Calculations on CdAg2SiS3Te in Pc with PET-OMat-S (machine-learned potential) yield an energy of formation of -0.38 eV per atom.
With DFT (PBEsol), we obtain for In5Pd4Co in P4/mmm an energy of formation of -0.40 eV per atom.
With rev-vdW-DF2, we obtain for WMo2S2Se4 in Cm an energy of formation of -0.76 eV per atom.
Calculations on Ru7Ir5 in P3m1 with DFT-LDA (remark: doubtful: it includes the strain energy of another functional's geometry) yield an energy of formation of -0.03 eV per atom.
With DFT (PBEsol), we obtain for MoTiSiC3 in P3m1 an energy of formation of 0.09 eV per atom.
Calculations on In2Ga2STe5 in Cm with PET-OMAD-S (machine-learned potential) yield an energy of formation of -0.29 eV per atom.
Calculations on NbRuCo in P63/mmc with AM05 yield an energy of formation of -0.20 eV per atom.
Calculations on Ga2ZnCuRh4 in P4/mmm with BLYP (remark: doubtful: it includes the strain energy of another functional's geometry) yield an energy of formation of -0.35 eV per atom.
With hybrid DFT (HSE06), we obtain for Pb2Cu4SeSTe4 in Cm an energy of formation of -0.21 eV per atom.
With DFT (PBEsol), we obtain for ZnCd2Mg2S5 in Imm2 an energy of formation of -0.97 eV per atom.
Calculations on Al4MgLa in F-43m with hybrid DFT (HSE06) yield an energy of formation of -0.24 eV per atom.
Calculations on AlFeSi2 in Cmcm with DFT (PBEsol) yield an energy of formation of -0.40 eV per atom.
Calculations on CuNi5Zn2 in I4/mmm with MACE-MPA-0 (machine-learned potential) yield an energy of formation of -0.11 eV per atom.
Calculations on BeHg2SeTe2 in Imm2 with DFT (r2SCAN) yield an energy of formation of -0.28 eV per atom.
Calculations on Nb2CrRu in Fm-3m with DFT-LDA yield an energy of formation of -0.14 eV per atom.
Calculations on Ga2ZrFe2 in I4/mmm with PET-OMat-S (machine-learned potential) yield an energy of formation of -0.26 eV per atom.
Calculations on HfRh4Cu2Si in P4/mmm with MACE-MPA-0 (machine-learned potential) yield an energy of formation of -0.62 eV per atom.
With DFT (r2SCAN), we obtain for NiCoP in P4/nmm an energy of formation of -0.45 eV per atom.
With DFT-LDA, we obtain for WV3Ta2 in R-3m an energy of formation of -0.13 eV per atom.
Calculations on In3AsSb2 in Cm with DFT (PBEsol) yield an energy of formation of -0.01 eV per atom.
With DFT-LDA, we obtain for MgSrSi4 in P6/mmm an energy of formation of -0.16 eV per atom.
With DFT (r2SCAN), we obtain for In2Ag5 in Cccm an energy of formation of -0.03 eV per atom.
Calculations on hafnium germanate (HfGeO4) in Cmmm with DFT-LDA yield an energy of formation of -2.86 eV per atom.
With SevenNet-l3i5 (machine-learned potential), we obtain for Cu2Pb3O5 in Immm an energy of formation of -0.79 eV per atom.